Calculated properties

| crystal | space group | system | theory | average distance from the dopant site to its 4 nearest neighbors [angstrom] |
|---|---|---|---|---|
| SiO2 | R-3 | Ge substituting for Si, 1 in 12 | HSE06 | 1.723 |